DFT results

amorphous SiOCN network in which 11% of the atoms are hydrogen (simulation cell Si40O40N18C10H14), one CO2 molecule, at one cell's lowest site, centred 2.89 Å from the nearest atom of the undisturbed glass, closest contact O to H 2.57 Å, at rest / r2SCAN+rVV10 (remark: the glass is a bond-switching model; for the intact gas, which may also react with the glass) / q_Bader(molecule): -0.02 e / r_max (longest bond in the molecule): 1.170 Å / max. glass-atom displacement: 0.08 Å / strain energy stored in the glass: 0.01 eV
a-SiO2 with a low mass density, one Cl2 molecule, at one cell's bottleneck, in a ring of 10 Si and 10 O atoms, centred 2.78 Å from the nearest atom of the undisturbed glass, closest contact Cl to O 2.86 Å, at the transition state / r2SCAN+rVV10 (remark: the glass is a bond-switching model) / q_Bader(molecule): 0.01 e / bond length r of the molecule: 1.978 Å / max. glass-atom displacement: 0.26 Å / strain energy stored in the glass: 0.13 eV